Simulation summary

Formula  Space group  Theory  Result
Pt<sub>2</sub>Al  Pnma, #62  r2SCAN meta-GGA  V<sub>zz</sub> at the Al nucleus 1.72 ×10²¹ V/m²; Al quadrupolar asymmetry parameter η<sub>Q</sub> 0.12; magnitude of C<sub>Q</sub>(Al) 6.11 MHz; highest nuclear quadrupole resonance frequency of aluminum 1.83 MHz
Ba2Zn4GaAl3  P-4m2  r2SCAN meta-GGA  average atomic basin volume of barium from Bader analysis 26.4 Å^3; average atomic basin volume of zinc from Bader analysis 22.9 Å^3; average atomic basin volume of gallium from Bader analysis 22.5 Å^3; average atomic basin volume of aluminum from Bader analysis 19.1 Å^3